First-principles data

Task: estimate the r²SCAN on HSE06 geometries result for a substitutional C impurity neighboring a substitutional Au impurity in diamond cubic Si (charge -1, spin 1, about C3v symmetry, nucleus: Si with 3 Si at 2.35 Å and 1 Au at 2.47 Å, 2.47 Å from the atom with the most spin, mean of 3 alike) (remark: the isotropic part lacks core polarization).
Answer: isotropic ²⁹Si hyperfine coupling a -94.4 MHz and axial ²⁹Si hyperfine coupling b (A∥ = a + 2b) -13.9 MHz